At the G0W0@r2SCAN (with r2SCAN's spin-orbit coupling added) level, AlGe$_2$As (Pmm2) shows a calculated min. direct gap (G0W0, incl. SOC) of 1.24 eV and a calculated difference between the direct and fundamental band gaps (G0W0+SOC) of 0.20 eV.

According to G0W0@r2SCAN (with r2SCAN's spin-orbit coupling added), Bi6TiF22 (P-1) has a calculated min. direct gap (G0W0, incl. SOC) of 6.83 eV and a calculated difference between the direct and fundamental band gaps (G0W0+SOC) of 0.00 eV.

At the G0W0@r2SCAN (with r2SCAN's spin-orbit coupling added) level, Na$_2$Ba$_3$HgPo$_2$Te$_2$ (P4/nmm) shows a calculated min. direct gap (G0W0, incl. SOC) of 1.75 eV and a calculated difference between the direct and fundamental band gaps (G0W0+SOC) of 0.22 eV.

At the G0W0@r2SCAN (with r2SCAN's spin-orbit coupling added) level, galena (PbS) shows a calculated min. direct gap (G0W0, incl. SOC) of 0.42 eV and a calculated difference between the direct and fundamental band gaps (G0W0+SOC) of 0.00 eV.

According to G0W0@r2SCAN (with r2SCAN's spin-orbit coupling added), ScSbSe$_3$ (C2/c) has a calculated min. direct gap (G0W0, incl. SOC) of 1.68 eV and a calculated difference between the direct and fundamental band gaps (G0W0+SOC) of 0.04 eV.

According to G0W0@r2SCAN (with r2SCAN's spin-orbit coupling added), Y3BiO6 (R-3) has a calculated min. direct gap (G0W0, incl. SOC) of 3.98 eV and a calculated difference between the direct and fundamental band gaps (G0W0+SOC) of 0.00 eV.

According to G0W0@r2SCAN (with r2SCAN's spin-orbit coupling added), α-SeO$_2$ has a calculated min. direct gap (G0W0, incl. SOC) of 6.09 eV and a calculated difference between the direct and fundamental band gaps (G0W0+SOC) of 0.29 eV.

At the G0W0@r2SCAN (with r2SCAN's spin-orbit coupling added) level, TlRaBiTeO$_6$ (F-43m) shows a calculated min. direct gap (G0W0, incl. SOC) of 3.01 eV and a calculated difference between the direct and fundamental band gaps (G0W0+SOC) of 0.37 eV.

At the G0W0@r2SCAN (with r2SCAN's spin-orbit coupling added) level, ordered Hg$_{0.25}$Cd$_{0.25}$Zn$_{0.5}$Te (I-4) shows a calculated min. direct gap (G0W0, incl. SOC) of 1.31 eV and a calculated difference between the direct and fundamental band gaps (G0W0+SOC) of 0.00 eV.